First-principles data

When Sc on C's site in 4H-SiC in P63mc (on the 2b site with 4 Si neighbours at a mean 1.88 Å) is calculated with r2SCAN with HSE06 band edges (remark: less sure for a partly filled d or f shell; an unsure finite-size correction; the host's gap may be too narrow; this method missed its lab check), the (2+/3+) defect level above the top of the valence band is 0.62 eV and the (2+/3+) defect level below the bottom of the conduction band is 2.52 eV.
When tin substituting for zinc in zincblende ZnS in F-43m, cubic (net spin 0 μB at charge +2 and 1 μB at charge +1) is calculated with HSE, the (+/2+) defect level above the top of the valence band is 1.63 eV and the (+/2+) defect level below the bottom of the conduction band is 1.74 eV.
When Te_ad on free-standing ML GaTe is calculated with r2SCAN+rVV10 (remark: such values missed their lab check), the (2-/-) defect level above the top of the valence band is 2.46 eV, the (2-/-) defect level below the bottom of the conduction band is -0.61 eV and the absolute (-1/-2) transition level (vacuum level = 0) is -3.08 eV.
We ran PBEsol on r2SCAN geometries on an Rh atom inserted into amorphous HfSiO4 (mean over cells' lowest sites) (remark: not checked against measurements; a learned potential made the glass) and found that its (2+/3+) defect level above the top of the valence band is 0.86 eV, its (0/2+) defect level above the top of the valence band is 1.92 eV and its (-/0) defect level above the top of the valence band is 2.34 eV.
We ran HSE on manganese substituting for hafnium in baddeleyite-type HfO2 (net spin 4 μB at charge -1 and 5 μB at charge -2) and found that its (2-/-) defect level above the top of the valence band is 2.86 eV and its (2-/-) defect level below the bottom of the conduction band is 2.86 eV.
We ran r2SCAN+rVV10 with spin–orbit coupling on the Ti-on-S defect at an inner S position in a single layer of TiS3 in vacuum (remark: a shallow level, mostly set by the cell's size; depends on the cell's size; the same atoms are lower as another defect; such values missed their lab check) and found that its (0/+) defect level above the top of the valence band is 0.25 eV, its (0/+) defect level below the bottom of the conduction band is 0.27 eV and its absolute (+1/0) transition level (vacuum level = 0) is -5.33 eV.
We ran HSE06 + a hydrogenic model with r2SCAN's band mass on substitutional antimony in trigonal Te in P3_121, trigonal (remark: an unsure finite-size correction; spin-orbit coupling matters here, and is left out; this method missed its lab check) and found that its (-/0) defect level above the top of the valence band is 0.00 eV and its (-/0) defect level below the bottom of the conduction band is 0.72 eV.
When free-standing puckered GeS ML with C at one S site is calculated with r2SCAN+rVV10 with spin–orbit coupling (remark: an unsure charge correction; such values missed their lab check), the (+/2+) defect level above the top of the valence band is -0.96 eV, the (+/2+) defect level below the bottom of the conduction band is 2.92 eV and the absolute (+2/+1) transition level (vacuum level = 0) is -6.30 eV.
When C on O's site in HfSiO4 in I41/amd is calculated with HSE (remark: an unsure finite-size correction; the host's gap may be too narrow), the (4+/6+) defect level above the top of the valence band is 1.42 eV and the (4+/6+) defect level below the bottom of the conduction band is 5.80 eV.
When the complex formed by interstitial hydrogen and nitrogen substituting for phosphorus in cubic GaP (in its lowest form at each charge) is calculated with r²SCAN (remark: not checked against measurements), the (-/0) defect level above the top of the valence band is 1.53 eV, the pressure coefficient of the (0/-1) transition level relative to the valence band maximum is -75 meV/GPa and the pressure coefficient of EC − ε(0/-1) is 56 meV/GPa.
We ran r2SCAN+rVV10 with spin–orbit coupling on CO substituting for Te in freestanding monolayer 2H-MoTe2 (remark: such values missed their lab check) and found that its (0/+) defect level above the top of the valence band is -0.23 eV, its (0/+) defect level below the bottom of the conduction band is 1.27 eV, its absolute (+1/0) transition level (vacuum level = 0) is -5.18 eV, its (-/0) defect level above the top of the valence band is 0.79 eV, its (-/0) defect level below the bottom of the conduction band is 0.25 eV and its absolute (0/-1) transition level (vacuum level = 0) is -4.16 eV.
When erbium substituting for zirconium in HfZrO4 in P-1, triclinic (an ordered alloy) is calculated with HSE (remark: the host's gap may be too narrow; not checked against measurements; 4f levels left out), the (-/+) defect level above the top of the valence band is 0.87 eV and the (-/+) defect level below the bottom of the conduction band is 4.58 eV.